HSE06 gives Y3Sc3B2N8 (R3m) a ρ of 5.080 g/cm3, an avg. NN distance rNN of 2.192 angstrom, a unit-cell parameter a of 3.179 angstrom, a unit-cell edge length c of 59.97 angstrom and an average B-site bond length (6 nearest neighbors) of 2.056 angstrom.
PET-MAD-S 1.6 (machine-learned potential) gives ordered Cd₀.₃₇₅Hg₀.₆₂₅Te (R3m) a V/N of 35 Å^3/atom.
PBEsol gives NaK₃ZrSe₂S₂ (Cmm2) a shear sound speed (polycrystalline) of 1.369 km/s and a Debye characteristic temperature from elastic data of 123.3 K.
HSE06 gives Co₂Ag₃Al₃ (P4/mmm) (P = 10 GPa) a computed band gap Eg of 0.0 eV.
GW (G0W0 from PBEsol) gives Ga₅H₉ (I4mm) (P = 2 GPa) a computed minimum direct band gap of 3.535 eV and a 50th-percentile optical transition energy of 6.426 eV.
r2SCAN predicts that La₃Cu₂Ge₄ (C2/m) (uniaxially strained by +2.4% along [100]) has a unit-cell parameter a of 11.63 angstrom, a lattice constant b of 4.223 angstrom, a unit-cell edge length c of 8.442 angstrom, a ρ of 6.770 g/cm3, an avg. NN distance rNN of 2.657 angstrom and a minimum distance from La to its nearest neighbors of 3.208 angstrom.
HSE06+D3(BJ) predicts that C₂₀H₁₀F₈O₄ (P1̄) has a computed band gap Eg of 3.3 eV.
vdW-DF3-opt2 predicts that HfGe2 (Cmcm) has a N(E) within ~0.2 eV of EF of 0.271 states/eV per atom.
mTASK gives GaSc₂B₂P₄N (Imm2) a computed band gap Eg of 0.0 eV.
PBEsol gives La₃Fe₂Ge₄ (C2/m) (under +1.2% shear between [100] and [010]) a computed band gap Eg of 0.0 eV.
HSE06+BSE predicts that powellite (calcium molybdate) has a ground-state direct-exciton binding energy of 1.619 eV, an excitation energy of the lowest-lying bright excitonic state of 3.393 eV and a RI at 589 nm (incl. excitons) of 2.111. In the lab, it shows a refractive index of 1.97 (powellite, at 589 nm, single listed index).
WC gives Ti₂TaAl (P4/mmm) a N(E) within ~0.2 eV of EF of 1.035 states/eV per atom and a Fermi velocity averaged over the Fermi surface of 3.377 10⁵ m/s.